DFT results

Task: estimate the a learned potential result for Ti₅MoAl₂ in I4/mmm.
Answer: energy of the lowest competing structure found in a search relative to this crystal (both relaxed with a machine-learning potential, not DFT) -39 meV/atom